Calculated properties

amorphous In-Ga-Zn oxide (In:Ga:Zn = 3:1:1), In atom (bonded to 5 O; 3.48 Å from the defect) at an O vacancy holding two H (charge 0; as two H on metals; the missing O was bonded to 2 In and 1 Ga; nearest metals In at 1.8 Å, Ga at 2.0 Å, In at 2.9 Å, Zn at 3.1 Å and In at 3.3 Å) | HSE06 on r2SCAN geometries (remark: such values missed their lab check, which had only other elements; a learned potential made the glass; includes a lasting rearrangement of the glass) | quadrupole coupling C_Q of ¹¹⁵In: -222 MHz
In-Ga-O in the amorphous phase (In:Ga at. ratio 1:2), Ga atom (bonded to 4 O at 1.77 to 1.97 Å), pristine, quenched model 6 | r2SCAN with semicore states (remark: such values missed their lab check; a learned potential made the glass) | quadrupole coupling C_Q of ⁷¹Ga: -30.5 MHz
wurtzite AlN (space group P63mc), Ca on Al's site next to Mg on Al's site, charge 0, spin 1, about Cs symmetry, nucleus: Al with 4 N at 1.83 to 1.92 Å, 1.92 Å from the atom with the most spin, mean of 2 alike | PBEsol on HSE06 geometries (remark: the ground state is unsure) | quadrupole coupling eQVzz/h of ²⁷Al: 6.41 MHz | net spin on the atom (in its Voronoi cell): -0.002 electrons
TaN(100) (cubic, clean, distorted), Cl atom (in ClSi; bonded to Si, and to Ta of the surface) of reacted SiCl2 (split into ClSi (on N and Ta) and Cl (on Ta)), at a coverage of 0.65/nm² | r2SCAN ΔSCF on r2SCAN+rVV10 geometries (remark: its lab check passed, but had no case like this; the thin slab distorts; the surface is metastable, as it has a lower form; includes a rearrangement of the slab; the slab is probably too thin, so it may be 0.4 eV off; other products may be lower) | core-level Cl 2p3/2 binding energy (from the Fermi level, calibrated to one measured line): 199.51 eV
bilayer of a-Al2O3 on top of a-In3GaZn2O8, O atom (bonded to 3 Al at 1.83 to 1.93 Å; 4.7 Å from the defect's centre; 4.0 Å into the amorphous Al2O3 from the interface) at an O vacancy (charge +2; 0.4 Å into the amorphous Al2O3 from the interface) in a stack | PBEsol ΔSCF on HSE06 geometries (remark: atoms' shifts narrowly missed their lab check; one small model of the interface; includes a wider rearrangement of the stack) | final-state (screening) part of the O 1s shift (relative to the same atom without the defect): -0.01 eV
transition state of the gas-phase ligand exchange Ir(CH2CHCHCH2)Cp + Al(CH3)3 → Ir(CH2CHCHCH2)(CH3) + Al(CH3)2Cp, singlet channel, step 1 out of 2 | ωB97X-D3(BJ) | Ir-C distance (bond that the reaction breaks): 2.18 Å | Ir-C Mayer bond order (bond that the reaction breaks): 1.45 | Al-C distance (bond that the reaction breaks): 2.00 Å | Al-C Mayer bond order (bond that the reaction breaks): 0.93 | Ir-C distance (bond that the reaction forms): 2.75 Å | Ir-C Mayer bond order (bond that the reaction forms): 0.17
Pd_6 cluster on a 1T-HfS2 monolayer, lowest-energy isomer identified, without surface reaction | GGA-PBEsol (remark: the same calculation in r2SCAN+rVV10 missed its lab check; a larger cell may hold a lower, longer shape) | binding energy per atom against isolated adatoms (positive if bound): -0.37 eV | energy to detach one atom as an isolated adatom: -0.63 eV | energy per atom relative to the bulk metal: 0.78 eV | binding energy per atom against free atoms (positive if bound): 3.67 eV | energy to split into adsorbed clusters of 3 and 3 atoms: -0.67 eV
Si3Ge in the P-4m2 structure with 2.08% substitution of Si by V (7.5×10²⁰ cm⁻³), ordered alloy, periodic neutral dopants, site beside 2 Si and 2 Ge, undoped r2SCAN lattice, site symmetry mm2, no SOC | r²SCAN (remark: not checked against measurements; another form is close in energy, and other methods may prefer it) | mean energy of the minority-spin V d level in the conduction band (above the valence band edge): 1.50 eV | bottom of the minority-spin V d level in the conduction band (above the valence band edge): 0.75 eV | top of the minority-spin V d level in the conduction band (above the valence band edge): 2.97 eV | filling of the minority-spin V d level in the conduction band: 0.0 % | share on V of the minority-spin V d level in the conduction band: 48 %